rhombohedral SrCs2Se2O8 [R-3m, #166] by MS1 -> formation enthalpy -1.64 eV/atom
tetragonal Pd2SrP2 [P4/mmm, #123] by DFT (PBEsol) -> formation enthalpy -0.88 eV/atom